When PtFeNb₂ (P4/mmm, No. 123) is calculated with DFT-r2SCAN, the theoretical band gap is 0.00 eV.
We ran DFT-HSE06 on kermesite (Sb₂OS₂) and found that its theoretical band gap is 1.96 eV.
We ran DFT-HSE06 on SiOF2 (Pbcm) and found that its theoretical band gap is 8.57 eV.
We ran r²SCAN+rVV10 on Pu₂ThRb₃Se₆ (C2/m, No. 12) and found that its theoretical band gap is 0.00 eV.
We ran DFT-HSE06 on NiTlTeO₆ (P4₂nm, No. 102) and found that its theoretical band gap is 1.17 eV.
When RbV3O6(SeO3)2 (P63) is calculated with DFT-HSE06, the theoretical band gap is 4.04 eV.
When AuK₃Rb₂P₂ (P6₃/mmc, No. 194) is calculated with r²SCAN+rVV10, the theoretical band gap is 0.61 eV.
When Cr₃K₂S₆ (C2/m, No. 12) is calculated with DFT-r2SCAN, the theoretical band gap is 0.00 eV.
When C₁₅H₁₃ClN₄O₂ (P1̄, No. 2) is calculated with DFT-HSE06, the theoretical band gap is 3.38 eV.
We ran r²SCAN+rVV10 on CeK₃Sb₂Te₆ (C2/m, No. 12) and found that its theoretical band gap is 1.00 eV.
We ran DFT-HSE06 on K2Na2W3MoO12 (Amm2) and found that its theoretical band gap is 0.00 eV.
We ran DFT-HSE06 on huntite-type YCr₃B₄O₁₂ and found that its theoretical band gap is 4.82 eV.
When FeSbO₄ (Cmmm, No. 65) is calculated with GW (G0W0 from r²SCAN), the theoretical band gap is 3.03 eV.
We ran DFT-HSE06 on MoSeBr (F4̄3m, No. 216) and found that its theoretical band gap is 1.69 eV.
We ran DFT-HSE06 on CrS₂ (R3m, No. 160) and found that its theoretical band gap is 1.04 eV.
When Cu₂GdPrO₂Se₂ (P4mm, No. 99) is calculated with DFT-HSE06 (remark: 4f levels left out), the theoretical band gap is 2.46 eV.
When Rb3Y2InS6 (C2/m) is calculated with r²SCAN+rVV10, the theoretical band gap is 2.41 eV.
When MoCsBr₆ (C2/c, No. 15) is calculated with DFT-HSE06, the theoretical band gap is 0.92 eV.
We ran DFT-HSE06 on C₂H₆SeSCl₂ (P2₁, No. 4) and found that its theoretical band gap is 3.80 eV.
When MgPd2Pt5 (I4/mmm) is calculated with DFT-r2SCAN, the theoretical band gap is 0.00 eV.
We ran GW (G0W0 from r²SCAN) on BeHgS₂ (I4̄2d, No. 122) and found that its theoretical band gap is 2.79 eV.
We ran DFT-HSE06 on IrMnBa₂O₆ (Fm3̄m, No. 225) and found that its theoretical band gap is 0.82 eV.
When TlMn2Br6 (P-31m) is calculated with DFT-HSE06, the theoretical band gap is 0.58 eV.
When Cu₂ScLaGe₂ (P3̄m1, No. 164) is calculated with DFT-HSE06, the theoretical band gap is 0.00 eV.